First-principles data

fluorinated (-111) surface of monoclinic HfO₂ with 18.3 F atoms per nm², reaction Hf(acnac)2* + F* + Hacnac(g) → Hf(acnac)3* + HF(g) (acnac = 4-iminopent-2-en-2-olate) at a top Hf atom (originally bonded to 6 F; already out on the surface, 6.3 Å from its lattice site), restructured surface, 1.31 nm² supercell by HSE06-D3(BJ)//r2SCAN+rVV10 (remark: not checked against measurements; crowded by its periodic images; includes a rearrangement of the surface; the surface has many rebuilt forms, and lower ones may exist; the surface is metastable, as it has a lower form) -> reaction energy of the ligand's uptake 0.47 eV
amorphous form of In₂O₃, O atom (neighbours In at 2.07 Å (which has 4 O), In at 2.14 Å (5 O), In at 2.19 Å (6 O), In at 2.25 Å (5 O); 2.76 Å from the defect) at interstitial H (charge -1; as H on metal; nearest metals In at 1.9 Å, In at 2.8 Å, In at 2.8 Å, In at 3.1 Å and In at 3.5 Å) by r2SCAN (remark: not checked against measurements; a learned potential made the glass; usually not the lowest form at this charge; without the cell's charged background, about 0.2 eV higher per unit of positive charge; with the core hole its sign may differ) -> initial-state O 1s binding energy relative to the average for oxygen in the defect-free film 0.35 eV, initial-state chemical shift of the O 1s XPS binding energy from the same atom's defect-free value -0.23 eV
monoclinic ZrO2 (P21/c), C on O's site next to C on O's site, charge -1, spin 1/2, on the O site with 4 Zr at a mean 2.21 Å and the O site with 3 Zr at a mean 2.09 Å, about C1 symmetry, nucleus: Zr with 5 O at 2.04 to 2.51 Å and 2 C at 2.14 to 2.18 Å, 2.18 Å from the atom with the most spin by DD-PBE0 on HSE06 geometries (remark: hardly checked against measurements for such a metal; this charge is never the stable one; the orbital term is left out, and may be large; the isotropic part lacks core polarization) -> ⁹¹Zr anisotropic hyperfine coupling constant b (A∥ = a + 2b) 0.72 MHz
4H-carborundum, oxygen interstitial paired with magnesium on the silicon site, 4H polytype, charge -2, on the Si site with 4 C at 1.88 to 1.89 Å and the C site with 4 Si at 1.88 to 1.90 Å, atom: C with 1 O at 1.42 Å, 2 Si at 1.76 Å and 1 Mg at 2.18 Å, 1.4 Å from the defect by r2SCAN -> QTAIM atomic charge of C in the ground state -1.46 e, shift in the QTAIM atomic charge of C from its value in the defect-free crystal 1.27 e
a-Al₂O₃-coated a-InGaZnO₄, Al atom (bonded to 4 O at 1.70 to 1.84 Å; 3.0 Å from the defect's centre; 1.9 Å into the amorphous Al2O3 from the interface) at an O vacancy with added S (charge +2; 0.7 Å into the amorphous InGaZnO4 from the interface) in a stack by r2SCAN ΔSCF on HSE06 geometries (remark: atoms' shifts narrowly missed their lab check; one small model of the interface; includes a wider rearrangement of the stack; atoms move off their sites; the frozen core made Al's shifts 12% off in test molecules) -> XPS binding-energy shift of Al 2p from the same atom's defect-free value 0.51 eV
monoclinic hafnium(IV) oxide, yttrium on the hafnium site paired with tin on the hafnium site, charge 0, spin 1/2, about C1 symmetry, nucleus: O with 3 Hf at 2.05 to 2.13 Å, 2.74 Å from the atom with the most spin by HSE06 -> smallest-magnitude principal value of the ¹⁷O hyperfine tensor 0.87 MHz, oxygen-17 hyperfine interaction tensor eigenvalue with the middle absolute value 0.92 MHz, largest-magnitude principal value of the ¹⁷O hyperfine tensor -11.1 MHz, core correction A_1c to the ¹⁷O Fermi-contact hyperfine coupling 3.18 MHz
CH₂C(CH₂)NCCH₂ on Co/Si-terminated CoSi₂(110) by rev-vdW-DF2 -> adsorbate net charge from Bader charge analysis -1.97 e, work-function difference between the surface with and without the adsorbate, one adsorbate per 1.21 nm² -0.61 eV, highest-frequency harmonic mode of the adsorbate 3130 cm⁻¹
Ta₃₆Ti₅₄N₁₀ with an amorphous structure, melt-quench model by r2SCAN on PBEsol geometries (remark: a learned potential made the glass) -> density of states at the Fermi level 0.96 states/(eV atom)
otherwise clean Ge(001)-2×1 under −1.5% in-plane strain, reaction SiH2Cl* → SiH2* + Cl* (decomposition of an adsorbed fragment; the group's Cl moves to a surface Ge atom that is three or more bonds from its site, and its Si atom bonds to a surface Ge atom that is two bonds from its site) at the two atoms of one dimer (Ge-SiH2Cl and Ge-Cl), 2.48 nm² slab cell by rev-vdW-DF2//r2SCAN+rVV10 (remark: not checked against measurements; a state with two lone dangling bonds may have a lower, spin-polarized form; the reference surface relaxed to a lower form) -> Δ_rE 0.65 eV
amorphous indium gallium zinc oxide with an atomic ratio of In:Ga:Zn = 1:2:1, O atom (bonded to 1 In, 1 Ga and 1 Zn; 3.15 Å from the defect) at an O vacancy holding one H (charge +1; as H on metal; the missing O was bonded to 1 In and 2 Ga; nearest metals Ga at 1.7 Å, In at 2.7 Å, Ga at 2.9 Å, Ga at 3.0 Å and Zn at 3.1 Å) by LAK on r2SCAN geometries (remark: such values missed their lab check; a learned potential made the glass) -> ¹⁷O quadrupole coupling C_Q (eQV_zz/h) 4.93 MHz
amorphous In-Ga-O with In:Ga = 1:2, O atom (bonded to 1 In and 2 Ga; 2.45 Å from the defect) at interstitial H (charge -1; as H on metal; nearest metals Ga at 1.6 Å, Ga at 2.0 Å, Ga at 2.9 Å, Ga at 3.0 Å and In at 3.1 Å) by r2SCAN (remark: such values missed their lab check; a learned potential made the glass; usually not the lowest form at this charge) -> ¹⁷O quadrupole coupling C_Q (eQV_zz/h) 4.96 MHz, EFG asymmetry parameter η 0.17
Ni interstitial in amorphous SiOCN with an H content of 11%, q = +2, E_F = E_g/2 above the VBM, average of the lowest-energy sites of all cells by HSE06 on r2SCAN geometries (remark: not checked against measurements; the glass is a bond-switching model) -> dissolution energy with respect to a free Ni atom -0.24 eV
reaction Al(hfac)Cl* → AlCl* + hfac* on Al/Cu-terminated θ-CuAl2(101), hfac: hexafluoroacetylacetonate by r2SCAN+rVV10//rev-vdW-DF2 (remark: this method puts whole depositions too far uphill; the surface itself rearranges) -> energy change of the surface reaction, each species adsorbed on its own 0.83 eV
gas-phase protolysis Mo((CH3)3CN)2Cl2 + HI → Mo((CH3)3CN)2ClI + HCl by PBE0-D3(BJ)//ωB97X-D3(BJ) (remark: the same calculation in ωB97M-V missed its lab check on activation energies) -> enthalpy of activation at 298 K (singlet pathway, from separated reactants) 17.7 kJ/mol
precursor complex for the gas-phase Ta(CH₃)₃Cl₂ + SiF₂ → Ta(SiClF₂)(CH₃)₃Cl insertion, spin multiplicity 1 by r2SCAN-D4//ωB97X-D3(BJ) (remark: not checked against measurements) -> relative enthalpy ΔH at 298 K (isolated reactants taken as zero) -19.6 kJ/mol
In_As near the HfO₂/In-terminated InAs(001) interface, depth 8.2 Å into InAs from interface 1 (top cation-terminated InAs(001)/HfO₂ interface), bonded to 4 In by r2SCAN (remark: one site in one model; the same calculation in HSE06 missed its lab check) -> disproportionation energy U_eff for 2 D^q → D^(q+1) + D^(q−1), q = 0 0.30 eV, disproportionation energy U_eff for 2 D^q → D^(q+1) + D^(q−1), q = -1 0.33 eV
atomic B on the stepped Ir(211) surface, 1.4 B atoms/nm², most stable site by rev-vdW-DF2 (remark: this method missed its lab check on pure metals) -> adsorption energy for BH₃(g) + * → B* + 3/2 H₂(g) (negative if exothermic) -2.15 eV
reaction MoCp(CO)2(NO)* → MoCp(CO)2* + NO* on Mo(110) precovered with 9.1 CO per nm², simulation cell of 1.75 nm² in the surface plane by harmonic transition-state theory on rev-vdW-DF2 (remark: this method missed its lab check on clean surfaces' barriers; the barrier may be too high, as the path starts above the reactants' lowest state; the saddle has no imaginary mode on a rigid slab; a lower path, on which other bonds change too, may exist; any barrier to entering the layer is left out; may be too fast, as any rise to the separated fragments isn't counted) -> log₁₀ of the reaction probability per gas-surface collision at 300 °C, without blocking by the layer 0.0
SiH3SiHSiH3 adsorbed on Si-terminated tetragonal MoSi2(112) precovered with 2.4 (CH3)3CN per nm², 1.65 nm² cell by rev-vdW-DF2 (remark: this method missed its lab check on clean surfaces; the layer rearranges into a higher form than its reference, and a lower one may exist) -> formation energy relative to SiH₄(g) and H₂(g) -0.47 eV
gas-phase reaction Rh(CH₃O)Cl₂ + CH₃OH → Rh(CH₃O)₂Cl + HCl by collision-limit rate theory on PBE0-D3(BJ)//ωB97X-D3(BJ) (remark: the same calculation in ωB97M-V missed its lab check on rates; no saddle was found, and the real rate may be far lower) -> upper bound on log10(k_∞/cm³ molecule⁻¹ s⁻¹) at 100 °C -14.9, upper bound on log10(k_∞/cm³ molecule⁻¹ s⁻¹) at 200 °C -14.0, upper bound on log10(k_∞/cm³ molecule⁻¹ s⁻¹) at 300 °C -13.3, upper bound on log10(k_∞/cm³ molecule⁻¹ s⁻¹) at 400 °C -12.9
amorphous In-Zn oxide (In:Zn = 1:5), O atom (bonded to 1 In and 3 Zn; 2.56 Å from the defect) at interstitial H (charge -1; as H on metal; nearest metals Zn at 1.6 Å, In at 1.9 Å, Zn at 2.2 Å, Zn at 3.1 Å and In at 3.2 Å) by LAK on r2SCAN geometries (remark: such values missed their lab check; a learned potential made the glass; usually not the lowest form at this charge; includes a lasting rearrangement of the glass) -> ¹⁷O quadrupole coupling C_Q (eQV_zz/h) 1.63 MHz
Ni(CO)₄* ⟶ Ni(CO)₃* + CO* on Al/Ni-terminated NiAl(110) with a C₂H₅ areal density of 4.3 per nm², simulation cell of 0.94 nm² in the surface plane by RPBE//rev-vdW-DF2 (remark: the layer rearranges into a higher form than its reference, and a lower one may exist; any barrier to entering the layer is left out) -> energy of the activated complex relative to the reactant in the gas phase 1.70 eV
4-layer GaSe slab in the AbbA/BccB/CbbC/BaaB stacking order, anion positions in capital letters, lowest atomic plane first by HSE06 on r2SCAN+rVV10 geometries (remark: not checked against measurements) -> change in average atomic-site electrostatic potential from layer 1 to layer 2 (numbered from the bottom up) -7.6 mV, change in average atomic-site electrostatic potential from layer 2 to layer 3 (numbered from the bottom up) 0.4 mV, change in average atomic-site electrostatic potential from layer 3 to layer 4 (numbered from the bottom up) -23.6 mV
Al₇BN₈ (#8), niobium on the aluminum site, ordered alloy, Wyckoff position 4b, coordinated by 4 N at an average distance of 1.90 Å by DD-RSH-CAM -> upper limit of the stable charge-state range 2 e